MnPtNi2 in Pmmm by WC (remark: doubtful: it includes the strain energy of another functional's geometry) -> formation energy -0.1 eV per atom
ScNbO4 in Cmmm by PBEsol (remark: doubtful: it includes the strain energy of another functional's geometry) -> formation energy -3.0 eV per atom